Calculated properties

the reaction Rh(acac)(cod)* → Rh(cyclo[CH2CH2CHCHCH2CHCHCH])(acac)* + H* on Rh(211) precovered with 7.9 NH per nm² (1.78 nm² cell, acac: acetylacetonate, cod: 1,5-cyclooctadiene) was studied in r2SCAN+rVV10//rev-vdW-DF2 (remark: the same calculation in rev-vdW-DF2 missed its lab check on clean surfaces' barriers; the surface itself rearranges; the clean surface was searched harder than the layer; the slab's lower magnetic state isn't used; it binds differently on the clean surface), where its transition-state destabilisation relative to the clean surface, both energies referenced to the gas (positive = less stable) equals 3.57 eV. the reaction N2H4* → NH2NH* + H* on Ru(10-15) precovered with 2.2 tmm per nm² (1.35 nm² cell, tmm: trimethylenemethane) was studied in r2SCAN+rVV10//rev-vdW-DF2 (remark: the same calculation in rev-vdW-DF2 missed its lab check on clean surfaces' barriers; the layer has a lower arrangement that the search missed; counts from the reactant's rearranged layer; the search may have missed a lower arrangement of the layer), where its transition-state destabilisation relative to the clean surface, both energies referenced to the gas (positive = less stable) equals 0.18 eV. Within rev-vdW-DF2, the bond-breaking step CH3CH2I* → CH3CHI* + hydrogen adatom on molybdenum (110) with a preadsorbed CH2CHCH2 density of 2.7 nm⁻² (lateral cell area: 1.12 nm²) (remark: this method missed its lab check on clean surfaces' barriers; the barrier may be too high, as the path starts above the reactants' lowest state; the clean surface's value is doubtful; a reactant or product has no intact minimum; further bonds break past the saddle) is found to have a transition-state destabilisation relative to the clean surface, both energies referenced to the gas (positive = less stable) of 0.82 eV. HCOOH(a) → CHOH(a) + O(a) on the Ir(111) surface with a preadsorbed chlorine density of 7.8 atoms/nm² (lateral cell area: 1.03 nm²) was studied in r2SCAN+rVV10//rev-vdW-DF2 (remark: the same calculation in rev-vdW-DF2 missed its lab check on clean surfaces' barriers; the layer rearranges into a higher form than its reference, and a lower one may exist; the search may have missed a lower arrangement of the layer; it binds differently on the clean surface), where its transition-state destabilisation relative to the clean surface, both energies referenced to the gas (positive = less stable) equals 1.28 eV.